Q: What does HSE06 give for an oxygen substitutional on boron (O_B) in CrB-type NbB (site fraction 1/14)?
A: The ΔE_sub is 0.50 eV.

Q: What does GGA-PBEsol give for Si substituting for Ga (site 3 of 4) in InGa2P3 (P3m1) (1 in 12)?
A: The ΔE_sub is 1.25 eV.

Task: estimate the LDA result for Ni5GeAs2 (Immm) (remark: doubtful: it includes the strain energy of another functional's geometry).
Answer: formation energy per atom -0.26 eV/atom

Task: estimate the r²SCAN result for monoclinic HfPd2Au6 (C2/m, #12).
Answer: mean atomic volume 17.1 Å3/atom